Calculated properties

According to PBEsol ΔSCF on r²SCAN+rVV10 geometries, a surface Hf atom (bonded to 6 O, and to O of the adsorbate; 1.6 Å below the adsorbate-free surface's top heavy atom) beside intact adsorbed benzaldehyde on hydroxylated (-111) face of monoclinic-phase HfO2 bearing 2.3 terminal and 2.3 bridging OH groups per square nanometer (areal coverage of 0.76 per square nanometer) (remark: its lab check passed, but had no case like this; less sure for a transition metal in a compound) has an E_B(Hf 4f7/2) − E_B(substrate Hf 4f7/2) of 0.29 eV.